First-principles data

| Crystal | Space group | Case | Method | Remark | Result |
|---|---|---|---|---|---|
| bare Mo(110) | - | bis(tert-butylimido)bis(dimethylamido)molybdenum adsorbed on a full inhibitor layer of acetylacetone (enol) (bound by Hacac → C5H7O2* + ½ H2; 3.3 per nm²), less one molecule per cell,, 1.54 nm² cell | r2SCAN+rVV10 | - | closest H···Mo contact, H of the molecule to Mo of the surface 2.93 Å; height of the precursor's Mo relative to the undisturbed layer's topmost non-H atom 3.1 Å; net Bader charge of the adsorbed molecule -0.02 e |
| amorphous SiOCN with 11% H (modelled as Si40O40N18C10H14) | - | reaction Si-N + H2 → Si-H + H-N of one molecule with one Si-N bond, at one 1.74 Å bond picked for a low transition state, with the attacked Si bonded to 1 O, 1 N and 2 C, and the leaving N to 1 H and 2 Si at angles of 113° and 121° to the bond | r2SCAN+rVV10 | not checked against measurements; the glass is a bond-switching model | energy of the molecular precursor state relative to the gas-phase molecule plus the empty glass -0.12 eV |
| amorphous InGaZnO₄ bearing 6.9 OH groups per square nanometer | - | O atom (in C6H17N2OZr; bonded to H and Zr, and to Zn of the surface; accepting an H bond from O, donating an H bond to O) of the adsorbed product of the step O-Zr(NEtMe)3* + H2O → O-Zr(NEtMe)2(OH)* + HNEtMe (earlier: Zr(NEtMe)4 binds at O-H and loses NEtMe as HNEtMe), adsorbed at an areal density of 0.86/nm² | PBEsol ΔSCF on r2SCAN+rVV10 geometries | its lab check passed, but had no case like this; one small patch, and a learned potential made the glass; the surface is metastable, as it has a lower form; the product may have lower forms | EB(O 1s) (adsorbate-free surface E_vac = 0, calibrated to one experimental line) 535.84 eV; oxygen 1s core-electron binding energy shift (ΔCEBE) from the same level in the substrate 1.19 eV |
| tetragonal rutile SnO₂ | - | vanadium substitutional on Sn, q = +1, defect density 1×10²⁰ cm⁻³, without phonon-carrier scattering, orientational average | HSE06 (partly with r2SCAN force constants) + T-matrix and Boltzmann transport | the same calculation in r2SCAN missed its lab check on dopants that give free carriers; the defect's scattering is probably a little low; the change in the bonds probably reaches beyond the atoms calculated; rough, as an atom is too loosely held to be harmonic | relative reduction in κph (300 K) 23 %; defect-induced thermal resistivity at 300 K 6.4 m K/kW |
| appearance of I⁺ from gaseous GaClI under electron impact (co-products: GaCl + 2 e⁻) | - | - | PBE0-D3(BJ)//ωB97X-D3(BJ) | not checked against measurements | thermodynamic energy threshold E_thr at 0 K 11.40 eV |
| vacancy-compensated Gd-doped Pca2₁ Hf₀.₅Zr₀.₅O₂, Gd on 12.5% of cation sites and vacancies on 3.12% of O sites | - | (111) thin film under 0% biaxial strain, one quasirandom Hf₁₄Zr₁₄Gd₄O₆₂ supercell | r2SCAN meta-GGA | not checked against measurements | lattice constant a 5.278 Å; unit-cell edge b 5.107 Å; unit-cell dimension along the c axis 5.158 Å |
| clean Ru(0001) surface | - | reaction Et2S2 → C2H5S* + C2H5S* (Et2S2 = diethyl disulfide), surface cell area 1.01 nm², p = 10 Pa | transition-state theory on optB88-vdW//r2SCAN+rVV10 | r2SCAN+rVV10 missed its lab check on sticking probabilities; an upper limit; no saddle was found | base-10 logarithm of the per-site net rate in s⁻¹ at 150 °C, assuming no competing reactions 4.4; base-10 logarithm of the per-site net rate in s⁻¹ at 250 °C, assuming no competing reactions 4.3; base-10 logarithm of the per-site net rate in s⁻¹ at 350 °C, assuming no competing reactions 4.3; base-10 logarithm of the per-site net rate in s⁻¹ at 450 °C, assuming no competing reactions 4.2 |
| gas-phase reaction Ta(N(CH3)2)5 → Ta(N(CH3)2)4 + N(CH3)2 | - | - | a collision-limit estimate on ωB97M-V//PBE0-D3(BJ) with Lindemann falloff | not checked against measurements | upper bound on the rate constant as log10(k/s⁻¹), 300 °C, 100 Pa N₂ -4.0 |
| Cu-for-Al substitution at the Σ5 (310)[001] symmetric tilt grain boundary in RhAl of CsCl type | - | solute on the Al site 1.3 Å away from the interface plane, boundary area of 0.84 nm² per solute atom | r2SCAN meta-GGA | not checked against measurements | energy change on moving the solute from a substitutional site in bulk RhAl to the segregation site -0.21 eV |
| O_i in a-Ga-Zn-O (Ga:Zn = 1:1) | - | at a site where it rests at charge 0 as a peroxide ion, with O bonded to Ga at 1.98 Å, Zn at 2.15 Å, and O bonded to Ga at 1.92 Å, Zn at 1.98 Å, Zn at 2.15 Å | HSE06 (relaxed in HSE06) | a learned potential made the glass; not checked against measurements, and a related check on crystals missed; one site in one model | effective correlation energy U -0.70 eV |
| complexation reaction [Ge(HO₂)(OH)₃(H₂O)] + H₂O₂ ⇌ [Ge(HO₂)₂(OH)₂(H₂O)] + H₂O in aqueous medium | - | ligand, in any protonation state: peroxide | ωB97M-V/C-PCM//B3LYP-D4 with no outer waters | not checked against measurements, and ωB97M-V/SMD's mean absolute error on binding constants is 8.1 log units | log K at 25 °C -2.8 |
| bare amorphous Al₂O₃ surface | - | reaction [C4H12NSi]* + Hf(NMe2)4 → NMe2* + [C4H12NSi]Hf(NMe2)3* (Hf(NMe2)4 = tetrakis(dimethylamido)hafnium) at a full inhibitor layer of (dimethylamino)trimethylsilane (bound by SiMe3(NMe2) → SiC4H12N* + CH3*; 0.9 per nm²), A = 1.11 nm² per cell | rev-vdW-DF2//r2SCAN+rVV10 | not checked against measurements; a higher saddle may lie on the way; an unconfirmed saddle; one patch of a glass that a learned potential made | ΔE‡ relative to the separated reactants 0.18 eV; activation energy from the adsorbed state 1.15 eV |
| amorphous In-Ga-O with In:Ga = 1:5 | - | Ga atom (bonded to 4 O; 3.71 Å from the defect) at interstitial H (charge -1; as a hydroxyl; nearest metals Ga at 2.4 Å, Ga at 2.4 Å, In at 2.5 Å, In at 2.6 Å and Ga at 3.0 Å) | r2SCAN meta-GGA | such values missed their lab check; a learned potential made the glass; metals trap two of the electrons, and in HSE06 such forms are almost never as stable as charge +1 | ⁷¹Ga C_Q 14.7 MHz; asymmetry ηQ of the quadrupole coupling tensor 0.76 |
| Cl-transfer step from adsorbed SiHCl₃ to the Rh(211) surface, SiHCl₃* → SiHCl₂* + Cl* | - | - | harmonic transition-state theory on rev-vdW-DF2 | this method missed its lab check on barriers; it probably has a faster way to split; the saddle is mainly another motion than the bond's breaking; further bonds break past the saddle | log10(kf/s⁻¹) at 200 °C 12.5; log10(kf/s⁻¹) at 300 °C 12.6; log10(kf/s⁻¹) at 400 °C 12.6; lg(k_rev/s⁻¹) at 300 °C, site-normalised, unit coverages -4.2; log10 of the reactive sticking coefficient at 300 °C 0.0 |
| α-quartz SiO2 | P3221 | C on O's site next to interstitial H, in its lowest form at each charge | DD-r2SCAN | not checked against measurements | minimum principal component of the elastic dipole tensor, charge state -1, Fermi level at the valence band maximum (positive for expansion) -0.4 eV; median eigenvalue of Pij for q = -1 and EF = Ev (positive = lattice expansion) 1.5 eV; P1 in the -1 charge state for EF = Ev (elastic dipole principal values ordered P1 ≥ P2 ≥ P3, positive for dilatation of the crystal) 8.0 eV |
| Y + Hf system (two neutral atoms in free space) | - | most stable electronic state found | scalar-relativistic r2SCAN | - | highest occupied one-electron energy level at an internuclear separation of 1.4 Å -2.73 eV; highest occupied one-electron energy level at an internuclear separation of 1.5 Å -2.79 eV; highest occupied one-electron energy level at an internuclear separation of 1.6 Å -2.77 eV; highest occupied one-electron energy level at an internuclear separation of 1.8 Å -2.55 eV; highest occupied one-electron energy level at an internuclear separation of 2 Å -2.80 eV; highest occupied one-electron energy level at an internuclear separation of 2.2 Å -2.85 eV |
| pristine β-Si₃N₄(0001) | - | Cl atom (bonded to Si of the surface; Cl-surface Si 2.02 Å; one of 3 alike) of the adsorbed product of the step HfCl3* → HfCl2* + Cl* (earlier: HfCl4 dissociates at its bond to Cl), adsorbed at an areal density of 0.67/nm² | r2SCAN ΔSCF on r2SCAN+rVV10 geometries | not checked against measurements; the surface is metastable, as it has a lower form; the product may have lower forms | Cl 2p3/2 XPS chemical shift referenced to the Cl atom bonded to Hf in the free HfCl₄ molecule -1.59 eV; initial-state Cl 2p3/2 chemical shift referenced to Hf-bonded Cl in the free HfCl₄ molecule -0.67 eV; final-state term of ΔBE(Cl 2p3/2) vs. gas-phase HfCl₄ (reference Cl bonded to Hf) -0.92 eV |
| isolated slab with 8 metal-atom layers built from bulk ferroelectric Pca21 ZrO₂ in the (011) orientation | - | polar axis ∥ c, adsorbate-free, P+ and P− faces refer to the as-cut slab | r2SCAN+rVV10 | not checked against measurements; the film left that phase as it relaxed, and what it became depends on the search | mean Bader charge of the cations in cation layer 1 from the face the polarization points toward 2.62 e; mean Bader charge of the cations in cation layer 2 from the face the polarization points toward 2.64 e; mean Bader charge of the cations in cation layer 3 from the face the polarization points toward 2.66 e; mean Bader charge of the cations in cation layer 4 from the face the polarization points toward 2.67 e; mean Bader charge of the cations in cation layer 5 from the face the polarization points toward 2.67 e; mean Bader charge of the cations in cation layer 6 from the face the polarization points toward 2.66 e |
| gas-phase silyl group transfer between WF₆ and SiH₄ producing W(SiH₃)F₅ and HF | - | - | transition-state theory with Eckart tunneling on ωB97M-V//ωB97X-D3(BJ) | not checked against measurements | decadic logarithm of the fraction of reactive collisions in the infinite-pressure limit at 100 °C -34.2; decadic logarithm of the fraction of reactive collisions in the infinite-pressure limit at 200 °C -27.7; decadic logarithm of the fraction of reactive collisions in the infinite-pressure limit at 300 °C -23.4; decadic logarithm of the fraction of reactive collisions in the infinite-pressure limit at 400 °C -20.3 |
| GaN (wurtzite), Zn content 6.25% and Mo content 2.08% of cation sites | - | fully relaxed, single Ga₄₄Zn₃MoN₄₈ SQS, single domain | HSE06 hybrid DFT | not checked against measurements | elastic modulus C11 350 GPa; elastic modulus C12 131 GPa; elastic modulus C13 95 GPa; elastic modulus C33 369 GPa; elastic modulus C44 94 GPa |
| Si-alloyed polar Pca2₁ ZrO₂ with Si on 6.25% of cation sites | - | coherently strained (111) film, +1% biaxial, disorder represented by one Zr₃₀Si₂O₆₄ quasirandom cell, single ferroelectric domain, 1-axis long, 3-axis parallel to the fluorite-referenced polarization | DFT (PBEsol) | not checked against measurements | e33 -1.23 C/m2; e31 -1.30 C/m2; e32 -1.41 C/m2; e15 -0.10 C/m2; e24 0.89 C/m2 |
| polar orthorhombic (Pca21) HfO2 with Sn on 18.8% of the cation sites | - | stress-free, one quasi-random Hf26Sn6O64 cell, uniform polarization reversal with the polar and spacer layers swapping roles | r2SCAN+rVV10 | - | average displacement of the anions with respect to the cations 0.508 Å; path-averaged effective charge of an anion -1.90 e |
| gas-phase reaction Cu(mmp)2 → Cu(mmp) + mmp | - | mmp: 1-methoxy-2-methyl-2-propoxo | PBE0-D3(BJ) | not checked against measurements | enthalpy of bond dissociation at 298 K 322.6 kJ/mol; entropy of reaction, ΔS_rxn (T = 298 K, P = 1 bar) 223 J/(mol K) |
| 4H-SiC | P6₃mc, #186 | S substitutional on C (SC), substitutional 2b site bonded to 4 Si, mean bond length at the site 1.88 Å, chemical-potential limit that minimises the formation energy, μ_S − μ_S(elemental) = -1.14 eV, μ_C − μ_C(elemental) = -0.59 eV | r2SCAN with HSE06 band edges | not converged with the cell's size; not checked against measurements | ΔEf(q = +2) with the Fermi energy at the VBM -0.71 eV; formation energy with the Fermi level at midgap 2.43 eV |
| isolated slab with 2 metal-atom layers built from bulk ferroelectric Pca21 Hf₀.₅Zr₀.₅O₂ in the (100) orientation | - | P along c, Hf and Zr ordered on alternate planes, F substituted for 2 O per 26 Å² on each face, 2 F per O removed | r2SCAN+rVV10 | not checked against measurements; rough, as the bare film leaves this phase | total-energy change per oxygen atom of the bare film replaced by 2 F, with uptake of HF and release of H₂O (exothermic if negative) -2.182 eV |
| Ce-alloyed polar Pca2₁ HfO₂ with Ce on 6.25% of cation sites | - | coherently strained (001) film, +3% biaxial, disorder represented by one Hf₃₀Ce₂O₆₄ quasirandom cell, single ferroelectric domain, 1-axis long, 3-axis parallel to the fluorite-referenced polarization | DFT (PBEsol) | not checked against measurements | e33 -2.53 C/m2; e31 -4.04 C/m2; e32 -2.23 C/m2; e15 -0.79 C/m2; e24 0.29 C/m2 |
| unpassivated, adsorbate-free Si(001) surface, 2×1 | - | reaction SiH2Br2(g) → SiH2Br* + Br* (dissociative adsorption; the two halves go to the two atoms of one dimer) at whichever two nearby dimer atoms give the lowest path (bare Si and bare Si), A = 2.36 nm² per surface cell | RPBE//r2SCAN+rVV10 | not checked against measurements | E_ads of the unreacted molecule (negative = bound) 0.01 eV; E(product) − E(separated reactants) -1.63 eV |
| gas-phase reaction ZnCl(NHEt) → ZnCl(NH2) + C2H4 | - | - | ωB97M(2)//PBE0-D3(BJ) | not checked against measurements | reaction enthalpy ΔHr at T = 298 K 64.1 kJ/mol |
| gas-phase silylation Ir(acac)(cod) + SiH4 → Ir(SiH3)(cod) + Hacac | - | Hacac: acetylacetone (enol), acac: acetylacetonate, cod: 1,5-cyclooctadiene | PBE0-D3(BJ)//ωB97X-D3(BJ) | not checked against measurements | singlet TS enthalpy at 298 K with respect to the isolated reactants (step 2 of 2) 58.9 kJ/mol |
| C54-TiSi₂(111), Si-terminated: cyclo[CH(SiH)CHCHCHCH]* → cyclo[CH(Si)CHCHCHCH]* + H* | - | - | rev-vdW-DF2 | not checked against measurements | ΔrE for separately adsorbed species -0.02 eV |
| gas-phase reaction In(NMe2)2(OH) → In(NMe2)2 + OH | - | - | PBE0-D3(BJ) | - | initial-state In-O bond length for the ligand that is lost 1.994 Å; total Mayer-Wiberg bond order to the leaving ligand 0.78; k_rel (relaxed force constant) of the bond undergoing dissociation 284 N/m; q_Bader(LG), reactant (LG = leaving group) -0.65 e; non-ZPE-corrected dissociation energy to fragments in their unrelaxed geometries 371 kJ/mol |
| amorphous In-Zn-O with In:Zn = 1:2 | - | O atom (bonded to 2 In and 2 Zn; to 3 In and 2 Zn without the defect; 3.39 Å from the defect) at an O vacancy holding two H (charge 0; as two H on metals; the missing O was bonded to 4 In; nearest metals In at 2.3 Å, In at 2.6 Å, In at 2.6 Å, In at 2.8 Å and Zn at 3.0 Å) | r2SCAN meta-GGA | such values missed their lab check; a learned potential made the glass | C_Q(¹⁷O) 1.38 MHz; asymmetry ηQ of the quadrupole coupling tensor 0.89 |